Calculations on a free-standing (111) slab, 3.1 nm thick, of copper in Fm-3m, no. 225 (15-atomic-layer slab, ordered N adsorption on the top side at 9 × 10¹⁴ atoms/cm², conduction along [10-1] at 300 K, site-projected within atomic spheres) with r2SCAN (remark: the adsorbed layer is unstable against desorbing as molecules) yield a share of the ballistic conductance (layer 6 from the top) of 6.5 %, a share of the ballistic conductance (layer 7 from the top) of 6.4 %, a share of the ballistic conductance (layer 8 from the top) of 6.5 %, a share of the ballistic conductance (layer 9 from the top) of 6.5 %, a share of the ballistic conductance (layer 10 from the top) of 6.4 % and a share of the ballistic conductance (layer 11 from the top) of 6.4 %.

Calculations on a free-standing (111) slab, 3 nm thick, of molybdenum in Im-3m, no. 229 (33 ML, T = 300 K, I ∥ [10-1], atomic-sphere projection) with r2SCAN yield a share of the ballistic conductance (layer 1 from the top) of 3.6 %, a share of the ballistic conductance (layer 2 from the top) of 2.6 %, a share of the ballistic conductance (layer 3 from the top) of 3.8 %, a share of the ballistic conductance (layer 4 from the top) of 2.4 %, a share of the ballistic conductance (layer 5 from the top) of 2.3 % and a share of the ballistic conductance (layer 6 from the top) of 3.1 %.

With r2SCAN, we obtain for an unsupported nanowire of diameter 0.81 nm with its axis along [10-10], made of molybdenum monophosphide in P-6m2, no. 187 (20 atoms per unit cell, composition Mo10P10, T = 300 K, transport along the wire axis, projected onto atomic spheres) (remark: partly reconstructed from the ideal cut; gapped, so only thermal carriers conduct and the value is very unsure; another spin state competes) a share of the ballistic conductance (on the undercoordinated atoms) of 91.0 %.

Calculations on a free-standing (100) slab, 1.24 nm thick, of cobalt disilicide in Fm-3m, no. 225 (thickness 9 atomic layers, two Si-terminated surfaces, T = 300 K, I ∥ [011], resolved by atomic-sphere weights) with r2SCAN yield a share of the ballistic conductance (layer 1 from the top, Si) of 10.1 %, a share of the ballistic conductance (layer 2 from the top, Co) of 20.1 %, a share of the ballistic conductance (layer 3 from the top, Si) of 3.9 %, a share of the ballistic conductance (layer 4 from the top, Co) of 14.1 % and a share of the ballistic conductance (layer 5 from the top, Si) of 3.7 %.

Calculations on a free-standing (111) slab, 1.87 nm thick, of cobalt monoaluminide in Pm-3m, no. 221 (thickness 23 atomic layers, two Al-terminated surfaces, T = 300 K, I ∥ [10-1], resolved by atomic-sphere weights) with PBEsol yield a share of the ballistic conductance (layer 1 from the top, Al) of 1.4 %, a share of the ballistic conductance (layer 2 from the top, Co) of 15.4 %, a share of the ballistic conductance (layer 3 from the top, Al) of 0.6 %, a share of the ballistic conductance (layer 4 from the top, Co) of 7.6 %, a share of the ballistic conductance (layer 5 from the top, Al) of 0.3 % and a share of the ballistic conductance (layer 6 from the top, Co) of 6.9 %.

With r2SCAN, we obtain for a free-standing (100) slab, 0.66 nm thick, of cobalt monosilicide in P2_13, no. 198 (from projections on atom-centered spheres, film 12 atomic layers thick, both surfaces ending in Co/Si and cut 0.87 Å above the next Co/Si layer, ordered adsorption of 5.2 H atoms per nm² on the upper one, current flow at 300 K along the in-plane <100> direction that conducts better) (remark: magnetic here, unlike the bulk, perhaps spuriously) a share of the ballistic conductance (layer 6 from the top, Si) of 1.2 %, a share of the ballistic conductance (layer 7 from the top, Si) of 1.2 %, a share of the ballistic conductance (layer 8 from the top, Co) of 12.6 %, a share of the ballistic conductance (layer 9 from the top, Co) of 23.3 %, a share of the ballistic conductance (layer 10 from the top, Si) of 3.4 % and a share of the ballistic conductance (layer 11 from the top, Si) of 2.6 %.

Calculations on an unsupported nanowire of diameter 1.52 nm with its axis along [100], made of elemental tantalum in Im-3m, no. 229 (33 atoms/cell, 300 K, I ∥ wire axis, site-projected within atomic spheres) with r2SCAN (remark: a slightly lower magnetic state may exist) yield a share of the ballistic conductance (on the undercoordinated atoms) of 62.0 %.

With r2SCAN, we obtain for a free-standing (110) slab, 4.02 nm thick, of AlIr in Pm-3m, no. 221 (19 ML, T = 300 K, I ∥ [001], atomic-sphere projection) a share of the ballistic conductance (layer 7 from the top, Al/Ir) of 4.1 %, a share of the ballistic conductance (layer 8 from the top, Al/Ir) of 4.1 %, a share of the ballistic conductance (layer 9 from the top, Al/Ir) of 4.0 % and a share of the ballistic conductance (layer 10 from the top, Al/Ir) of 3.8 %.

Calculations on a free-standing (111) slab, 3.01 nm thick, of ruthenium monoaluminide in Pm-3m, no. 221 (thickness 35 atomic layers, two Al-terminated surfaces, T = 300 K, I ∥ [10-1], resolved by atomic-sphere weights) with r2SCAN yield a share of the ballistic conductance (layer 13 from the top, Al) of 0.2 %, a share of the ballistic conductance (layer 14 from the top, Ru) of 5.4 %, a share of the ballistic conductance (layer 15 from the top, Al) of 0.2 %, a share of the ballistic conductance (layer 16 from the top, Ru) of 5.9 %, a share of the ballistic conductance (layer 17 from the top, Al) of 0.2 % and a share of the ballistic conductance (layer 18 from the top, Ru) of 6.2 %.

Calculations on an unsupported nanowire of diameter 0.99 nm with its axis along [111], made of gold in Fm-3m, no. 225 (31 atoms/cell, 300 K, I ∥ wire axis, site-projected within atomic spheres) with r2SCAN yield a share of the ballistic conductance (on the undercoordinated atoms) of 76.0 %.

With r2SCAN, we obtain for a free-standing (0001) slab, 1.71 nm thick, of elemental ruthenium in P6_3/mmc, no. 194 (8-atomic-layer slab, ordered O adsorption on the top side at 7.9 × 10¹⁴ atoms/cm², conduction along [11-20] at 300 K, site-projected within atomic spheres) a share of the ballistic conductance (layer 6 from the top) of 11.3 %, a share of the ballistic conductance (layer 7 from the top) of 11.7 % and a share of the ballistic conductance (layer 8 from the top) of 16.3 %.

Calculations on an unsupported nanowire of diameter 1.48 nm with its axis along [100], made of copper dialuminide in I4/mcm, no. 140 (72 atoms per unit cell, composition Al48Cu24, T = 300 K, transport along the wire axis, projected onto atomic spheres) with r2SCAN (remark: partly reconstructed from the ideal cut; the k-mesh may miscount a channel) yield a share of the ballistic conductance (on the undercoordinated atoms) of 53.0 %.